When rhombohedral Li$_{2}$HgO$_{2}$ [R-3] is calculated with HSE, the calculated E$_{g}$^dir is 3.87 eV.

When hexagonal RbBaLuF$_{6}$ [P-6] is calculated with HSE, the calculated band gap E$_{g}$ is 8.67 eV.